DFT results

Ge dangling bond (Ge_3≡Ge•) with added H near the GeO₂/Ge(001) interface, depth in Ge = 0.8 Å, relative to interface 1
functional: r2SCAN
remark: one site in one model; shallow levels aren't counted; a lower structure may be missing
stable charge across the gap of Ge: 0.00 e